First-principles data

According to PBEsol, orthorhombic Ca3PbF8 (Cmmm) (+1.5% isotropic strain within the (001) plane) has an energy relative to the unstrained cell of 2.620 meV/atom and a mean in-plane stress, positive in tension of 1.899 GPa. At the PET-MAD-S 1.6 (machine-learned potential) level, tetragonal HfNb2N3 (I4/mmm) (under uniaxial strain of +2% in the [001] direction, other dimensions fixed) shows an energy relative to the unstrained cell of 5.168 meV/atom and a uniaxial stress, positive in tension of 7.368 GPa. According to MACE-MPA-0 (machine-learned potential), hexagonal SrAgAs (P63/mmc) (+2.4% [1-100] uniaxial strain) has an energy relative to the unstrained cell of 3.962 meV/atom and a uniaxial stress, positive in tension of 2.024 GPa. According to PET-OMAD-S (machine-learned potential), rhombohedral ordered In0.2Ga0.8N (R3m) (+3% [11-20]/[1-100] shear strain) has an energy relative to the unstrained cell of 3.278 meV/atom and a shear stress of 2.865 GPa. According to SevenNet-0 (machine-learned potential), MnP-type NiSi (Pnma) (+0.5% uniaxial strain along [010]) has an energy relative to the unstrained cell of 0.025 meV/atom and a uniaxial stress, positive in tension of 0.130 GPa. According to PET-OMat-S (machine-learned potential), rutile TiO2 (P42/mnm) (-1% [100] uniaxial strain) has an energy relative to the unstrained cell of 0.498 meV/atom and a uniaxial stress, positive in tension of -1.475 GPa. At the PBE level, tetragonal ordered Hf0.5Zr0.5O2 (P-4m2) (+0.8% [001] uniaxial strain) shows an energy relative to the unstrained cell of 0.452 meV/atom and a uniaxial stress, positive in tension of 1.931 GPa. At the MACE-MPA-0+D3(BJ) (machine-learned potential) level, monoclinic ordered Ge1.5Si1.5N4 (C2) (under biaxial strain of -3% in the (100) plane, other dimensions fixed) shows an energy relative to the unstrained cell of 29.08 meV/atom and a mean in-plane stress, positive in tension of -15.15 GPa. According to MACE-MPA-0 (machine-learned potential), monoclinic Pt5AgCu3Al3 (P2/m) (under biaxial strain of -3% in the (100) plane, other dimensions fixed) has an energy relative to the unstrained cell of 37.49 meV/atom and a mean in-plane stress, positive in tension of -15.39 GPa. According to CHGNet 0.3.0 (machine-learned potential), wurtzite CdS (P63mc) (-2.4% biaxial strain in the (11-20) plane) has an energy relative to the unstrained cell of 4.344 meV/atom and a mean in-plane stress, positive in tension of -1.097 GPa. At the PET-OMat-S (machine-learned potential) level, orthorhombic In3P2Sb (Imm2) (+6.75% [010]/[100] shear strain) shows an energy relative to the unstrained cell of 7.358 meV/atom and a shear stress of 1.174 GPa. According to LDA, tetragonal La2Pt3Pd3 (P-4m2) (under biaxial strain of +2% in the (100) plane, other dimensions fixed) has an energy relative to the unstrained cell of 14.72 meV/atom and a mean in-plane stress, positive in tension of 6.319 GPa. At the SevenNet-l3i5 (machine-learned potential) level, rhombohedral perovskite CsGeCl3 (+0.75% isotropic strain within the (0001) plane) shows an energy relative to the unstrained cell of 0.208 meV/atom and a mean in-plane stress, positive in tension of 0.127 GPa. At the MACE-MPA-0 (machine-learned potential) level, trigonal SnGe3Si8 (P3m1) (+1.2% isotropic strain within the (0001) plane) shows an energy relative to the unstrained cell of 3.227 meV/atom and a mean in-plane stress, positive in tension of 1.885 GPa. At the LDA level, orthorhombic SrScSn2Si2 (Amm2) (-1% isotropic strain within the (001) plane) (remark: doubtful) shows an energy relative to the unstrained cell of 1.647 meV/atom. According to RPBE, tetragonal Bi2O2Se (I4/mmm) (+1.6% isotropic strain within the (110) plane) has an energy relative to the unstrained cell of 4.138 meV/atom and a mean in-plane stress, positive in tension of 1.956 GPa.